r2SCAN+rVV10 predicts that Pb15NiS48 [P1] has an energy of formation of -0.24 eV per atom.
r2SCAN meta-GGA gives hexagonal Eu1 Ga1 Sn1 [P6_3/mmc] an energy of formation of -0.67 eV per atom.
r2SCAN meta-GGA gives orthorhombic Nb2 O6 Pb1 [Pnma] an energy of formation of -2.60 eV per atom.
r2SCAN meta-GGA predicts that monoclinic K2 Se3 Te1 [P2_1/c] has an energy of formation of -0.85 eV per atom.
r2SCAN meta-GGA predicts that monoclinic Nb2 Ti1 [C2/m] has an energy of formation of 0.05 eV per atom.
r2SCAN meta-GGA gives trigonal Cd1 Hg2 Se1 Te2 [P3m1] an energy of formation of -0.36 eV per atom.
r2SCANh predicts that tetragonal Ge1 Se8 V4 [I-4m2] has an energy of formation of -0.96 eV per atom.
r2SCAN meta-GGA predicts that orthorhombic C2 Ga1 Nb4 [Cmcm] has an energy of formation of -0.59 eV per atom.
r2SCANh predicts that Mg16W7TeO40 [Fmm2] has an energy of formation of -2.58 eV per atom.
B3LYP gives triclinic Ba7 Ni1 O32 W8 [P1] an energy of formation of -2.78 eV per atom.
r2SCAN meta-GGA gives Y2AgS [Cmcm] an energy of formation of -1.29 eV per atom.
DFT (PBEsol) gives hexagonal Ba3 Ir2 La1 O9 [P6_3/mmc] an energy of formation of -2.17 eV per atom.
HSE06+D3 predicts that β-PbTeO3 has an energy of formation of -1.10 eV per atom.
r2SCAN+rVV10 predicts that tetragonal Ba1 Cd1 F1 P1 [P4/nmm] has an energy of formation of -2.08 eV per atom.
r2SCAN meta-GGA predicts that orthorhombic Ir1 Ni3 Sc4 [Pmmm] has an energy of formation of -0.64 eV per atom.
r2SCAN meta-GGA predicts that orthorhombic Rh2 Te2 Y5 [Cmce] has an energy of formation of -1.12 eV per atom.
HSE06 hybrid DFT gives Ca11Si9As16 [P1] an energy of formation of -0.80 eV per atom.
r2SCAN meta-GGA predicts that tetragonal La1 O4 V1 [I4_1/a] has an energy of formation of -3.27 eV per atom.
rev-vdW-DF2 gives trigonal Bi2 Sn2 Te5 [P-3m1] an energy of formation of -0.26 eV per atom.
r2SCAN meta-GGA predicts that Hf3Al4C6 [R-3m] has an energy of formation of -0.61 eV per atom.
r2SCAN+rVV10 gives monoclinic Hf1 K2 Se3 [C2/m] an energy of formation of -1.57 eV per atom.
r2SCAN meta-GGA predicts that Hf5Ga2C3 [R-3m] has an energy of formation of -0.91 eV per atom.
r2SCAN+rVV10 predicts that hexagonal Bi1 Sc2 Te1 [P6_3/mmc] has an energy of formation of -1.12 eV per atom.
r2SCAN meta-GGA gives trigonal Mg2 O3 V1 [P-3m1] an energy of formation of -2.73 eV per atom.